According to LDA, Al2Ti8C3N3 in P-3m1, No. 164 (remark: doubtful: it includes the strain energy of another functional's geometry) has a formation energy of -1.34 eV per atom. At the r²SCAN+SOC level, NbV2W9 in Immm shows a formation energy of -0.06 eV per atom. According to PBEsol, MoTa3AsP3 in Amm2, No. 38 has a formation energy of -0.84 eV per atom. According to r²SCAN+D3(BJ)-ATM, Ga2Ru2Ca3Sr in Cm, No. 8 (remark: doubtful: it includes the strain energy of another functional's geometry) has a formation energy of -0.22 eV per atom. According to r²SCAN+rVV10, CdMg2N2 in I4/mmm, No. 139 has a formation energy of -0.45 eV per atom. According to r2SCAN, PtSeTe in P21/m (remark: doubtful: it includes the strain energy of another functional's geometry) has a formation energy of -0.41 eV per atom. At the PBEsol level, CuMnO2 in I4122, No. 98 shows a formation energy of -1.02 eV per atom. At the LDA level, Ni3CuIrTa in R3m, No. 160 (remark: doubtful: it includes the strain energy of another functional's geometry) shows a formation energy of -0.27 eV per atom. At the HSE06 level, In4GaAlSb6 in C2 shows a formation energy of 0.02 eV per atom. At the SCAN level, AlIn3Sc2N6 in P31m, No. 157 (remark: doubtful: it includes the strain energy of another functional's geometry) shows a formation energy of -0.94 eV per atom. According to MS0, RuMgO4 in P21/c, No. 14 (remark: doubtful: it includes the strain energy of another functional's geometry) has a formation energy of -1.52 eV per atom. At the LDA level, cubic double perovskite TaScBa2O6 shows a formation energy of -3.58 eV per atom. At the SevenNet-0 (machine-learned potential) level, CaMg2Cu4 in I4/mcm shows a formation energy of -0.11 eV per atom. At the PBEsol level, Cd2BaCs2Te4 in C2/m, No. 12 shows a formation energy of -0.98 eV per atom. At the rVV10 level, TcNa2I6 in R-3, No. 148 shows a formation energy of -0.88 eV per atom. At the r²SCAN+D3(BJ)-ATM+SOC level, ScYAsTe in Cm, No. 8 (remark: doubtful: it includes the strain energy of another functional's geometry) shows a formation energy of -1.65 eV per atom. According to PBEsol, PtCaSi in P21/c, No. 14 has a formation energy of -0.98 eV per atom. At the rev-vdW-DF2 level, Sn4Cd2Se5S in Cmmm, No. 65 shows a formation energy of -0.48 eV per atom. At the LDA level, Fe2YGeP in I4mm, No. 107 shows a formation energy of -0.95 eV per atom. According to rev-vdW-DF2, a sheet of BaSbSe2F in P21/c (1 layer) (remark: doubtful: it includes the strain energy of another functional's geometry) has a formation energy of -1.71 eV per atom. At the SCAN+rVV10 level, Cr2AsPS8 in Cm, No. 8 shows a formation energy of -0.59 eV per atom. At the HSE06 level, AlIn7P4As4 in Pm, No. 6 shows a formation energy of -0.37 eV per atom. According to HSE06, Cu4SiGeTe6 in Cm, No. 8 has a formation energy of -0.19 eV per atom. According to r²SCAN+rVV10, Ni2RhTe6 in P-31m, No. 162 (remark: doubtful: it includes the strain energy of another functional's geometry) has a formation energy of -0.32 eV per atom. According to SCAN, Na2MnBr2Cl2 in Pmm2 (remark: doubtful: it includes the strain energy of another functional's geometry) has a formation energy of -1.76 eV per atom. According to HSE06, SnZrO4 in I41/a, No. 88 has a formation energy of -2.56 eV per atom. At the MACE-MPA-0 (machine-learned potential) level, Zn6AuPt2 in C2/m, No. 12 shows a formation energy of -0.34 eV per atom. According to r²SCAN-L, C15 Co2Ti (remark: doubtful: it includes the strain energy of another functional's geometry) has a formation energy of -0.27 eV per atom. At the HSE06 level, TaLaO4 in P2/c, No. 13 shows a formation energy of -3.41 eV per atom. According to r²SCAN+D3(BJ), a 2D form of CoMnS2 in P-4m2, No. 115 (number of layers: 1) has a formation energy of -0.43 eV per atom. According to r²SCAN+SOC, Pd2InSb in P21/c (remark: doubtful: it includes the strain energy of another functional's geometry) has a formation energy of -0.50 eV per atom. At the rev-vdW-DF2 level, Hf2Te3SCl4 in Cm, No. 8 shows a formation energy of -1.28 eV per atom.